{"compound": "low-density amorphous InGaZnO4 (5.53 g/cm³)", "system": "Ga atom (with a share of the trapped electrons; neighbours O at 1.89, 1.89 and 1.91 Å; nearest metal In at 2.73 Å; 1.66 Å from the defect) at an O vacancy (charge 0; the missing O was bonded to 2 In and 1 Ga; nearest metals In at 1.5 Å, Ga at 1.7 Å, In at 2.5 Å, Zn at 3.2 Å and In at 3.5 Å)", "method": "r²SCAN", "remark": "not checked against measurements; a learned potential made the glass; with the core hole its sign may differ", "initial-state gallium 1s core-electron binding energy minus its mean value in the film without defects [eV]": 0.23, "initial-state Ga 1s core-level shift (CLS) from the same atom's binding energy in the pristine structure [eV]": 0.32}